Calculated properties

Ti3MoIr2 (Cmmm) by PET-MAD-S 1.6 (machine-learned potential) (remark: without LO-TO splitting) → highest zone-center phonon frequency 288 cm-1